vacuum-separated HfO₂ (010) slab containing 3 cation planes and constructed from the non-centrosymmetric orthorhombic structure (space group Pca2_1), polar axis ∥ c, adsorbate-free; r2SCAN+rVV10 (remark: not checked against measurements; it may have no barrier to the lower form; only metastable); ECN of cation layer 1 from the higher-vacuum-level face: 4.7; ECN of cation layer 2 from the higher-vacuum-level face: 6.7; ECN of cation layer 3 from the higher-vacuum-level face: 5.4
t-ZrO₂ (110) slab in vacuum (P42/nmc, 6 cation layers), hkl in the 3.6 × 3.6 × 5.2 Å cell setting, 1 NH₃/26 Å² adsorbed on each face; r2SCAN+rVV10 (remark: not checked against measurements; it may have no barrier to the lower form; sensitive to the arrangement of H; only metastable); ECN of cation layer 1 from the higher-vacuum-level face: 6.2; ECN of cation layer 2 from the higher-vacuum-level face: 6.8; ECN of cation layer 3 from the higher-vacuum-level face: 6.5; ECN of cation layer 4 from the higher-vacuum-level face: 6.7; ECN of cation layer 5 from the higher-vacuum-level face: 6.4; ECN of cation layer 6 from the higher-vacuum-level face: 6.2